| Formula | Space group | Case | Theory | Remark | Defect formation energy [eV] |
|---|---|---|---|---|---|
| GeSiO4 | C2221 | neutral Si-on-Ge antisite, 24-atom cell, from the pure elements | DFT (PBE) | doubtful: it includes the strain energy of another functional's geometry | -3.46 |